DFT results

Formula	System	Functional	Remark	Result
B3 (zinc blende) Al0.67Sc0.33N substitutionally doped with 8.33 cation% Hf and 8.33 anion% C	zero pressure, one Al28Sc16Hf4C4N44 SQS	r2SCAN+rVV10	-	crystal volume per cation-sublattice site 24.21 Å^3
beryllium-doped HfO2 in the polar Pca2_1 phase, Be on 3.12% of cation sites with compensating V_O on 1.56% of O sites	ε = 0% (biaxial), (111) film, Hf31BeO63 SQS supercell, uniform P reversal, spacer and polar layers trading places	r2SCAN+rVV10	another path to the same state is lower	volume per cation site (TS) 34.51 Å^3; calculated bandgap (at the transition state) 4.5 eV
vacancy-compensated Ba-doped Hf0.5Zr0.5O2 in the antipolar Pbca structure, 3.12% Ba on cation sites, 1.56% V_O on O sites	-1% biaxial strain relative to the polar phase's (111) plane, lowest-energy orientation for this phase, one Zr16Hf15BaO63 SQS cell	r2SCAN+rVV10	-	crystal volume per cation-sublattice site 33.39 Å^3; σ∥ (mean in-plane stress, tensile positive) -2.4 GPa
wurtzite Al0.67Sc0.33N with Hf on 4.17% of the cation sites and C on 4.17% of the anion sites	stress-free, one quasi-random Al30Sc16Hf2C2N46 cell, lowest unconstrained path found for polarization reversal in 48 formula units	r2SCAN+rVV10	-	volume per cation site (TS) 23.28 Å^3; c/a ratio at the transition state 1.432; calculated bandgap (at the transition state) 2.0 eV
HfO2:(La,H) in the polar Pca2₁ phase, 3.12% cation-site La and 1.56% anion-site H	stress-free, single Hf31LaO63H special quasirandom structure, collective polarization reversal through the Pbcm intermediate with oxygen crossing the cation planes	r2SCAN+rVV10	-	volume per cation site (TS) 32.65 Å^3; calculated bandgap (at the transition state) 4.7 eV
vacancy-compensated Zn-doped Hf0.5Zr0.5O2 in the antipolar Pbca structure, 3.12% Zn on cation sites, 1.56% V_O on O sites	+2% biaxial strain relative to the polar phase's (001) plane, lowest-energy orientation for this phase, one Zr16Hf15ZnO63 SQS cell	r2SCAN+rVV10	-	crystal volume per cation-sublattice site 33.92 Å^3; σ∥ (mean in-plane stress, tensile positive) 6.8 GPa
hexagonal wurtzite AlN with a cation-site Si fraction of 2.08% and an anion-site C fraction of 2.08%	zero stress, single Al47SiCN47 SQS, homogeneous polarization switching via the nonpolar h-BN-like phase	r2SCAN+rVV10	-	volume per cation site (TS) 19.55 Å^3; c/a ratio at the transition state 1.297; calculated bandgap (at the transition state) 3.9 eV
Be-doped wurtzite ZnO with Be on 8.33% of cation sites	(0001) epitaxial film, biaxial strain of -2%, alloy modelled by one Zn44Be4O48 SQS, spatially uniform P reversal passing through hexagonal BN-like layers	r2SCAN+rVV10	-	volume per cation site (TS) 22.31 Å^3; c/a ratio at the transition state 1.705; calculated bandgap (at the transition state) 1.5 eV